Calculated properties

Compound  Symmetry  Case  Method  E$_{form}$ [eV]
tetragonal Sc$_{4}$BiTe$_{3}$  I4/mmm  neutral Te vacancy, Te-rich  r2SCAN+rVV10  2.97
Li3AgSn  R3m  neutral Sn vacancy, Sn-rich  r2SCAN+rVV10  2.16
cubic Sn$_{3}$NiLi$_{2}$O$_{8}$  P4$_{3}$32  neutral O vacancy, O-rich  r2SCAN  4.28
β-Ca2SiO4  P21/c  neutral O vacancy, O-rich  r2SCAN  5.99
hexagonal BaHfSi₃O₉  P-6c2, hexagonal  neutral V(Si) defect, Si-rich  r2SCAN0  14.03
Ga3SiCN3  Pm  neutral N vacancy, N-rich  r2SCAN  4.12
orthorhombic NbCuCs$_{2}$S$_{4}$  Fddd  neutral S vacancy, S-rich  r2SCAN  3.71
Sm3Au3Sb4  I-43d  neutral Au vacancy, Au-rich  r2SCAN+rVV10  1.15
cubic InPd$_{3}$Sc$_{4}$  Im-3m  neutral In vacancy, In-rich  r2SCAN  0.96
hexagonal SnAgLa$_{3}$Se$_{7}$  P6$_{3}$  neutral La vacancy, La-rich  r2SCAN+rVV10  8.80
CdGa4Sb4S  R3m  neutral S vacancy, S-rich  r2SCAN+rVV10  2.98
BiScTe3  R3m  neutral Bi vacancy, Bi-rich  r2SCAN  1.73
tetragonal CuKO  I4/mmm  neutral O vacancy, O-rich  r2SCAN  4.33
monoclinic Pd$_{2}$La$_{2}$Ge  C2/c  neutral Pd vacancy, Pd-rich  r2SCAN  1.66
rhombohedral In$_{2}$HgSe$_{3}$  R3m  neutral Se vacancy, Se-rich  r2SCAN+rVV10  0.04
tetragonal ordered CaHg$_{0.5}$Zn$_{0.5}$Se$_{2}$  I-42m  neutral Zn vacancy, Zn-rich  r2SCAN  3.33
tetragonal Ga$_{3}$CuAs$_{2}$Se$_{2}$  P-4m2  neutral Se vacancy, Se-rich  r2SCANh  3.41
orthorhombic HgLiAsO$_{4}$  Cmcm  neutral O vacancy, O-rich  r2SCAN  1.98
monoclinic CaGeSe$_{2}$  Pm  neutral Ge vacancy, Ge-rich  r2SCAN+rVV10  0.76
orthorhombic IrBaO$_{2}$  Cmcm  neutral O vacancy, O-rich  r2SCAN  3.75
orthorhombic VTi$_{2}$O$_{4}$  Fdd2  neutral Ti vacancy, Ti-rich  r2SCAN+U  2.66
scheelite-type OsKO$_{4}$  -  neutral O vacancy, O-rich  r2SCAN  2.39
monoclinic Ir$_{3}$Si$_{5}$  P2$_{1}$/c  neutral Ir vacancy, Ir-rich  r2SCAN  4.16
tetragonal PdLaSb$_{2}$  P4/nmm  neutral Pd vacancy, Pd-rich  r2SCAN  0.89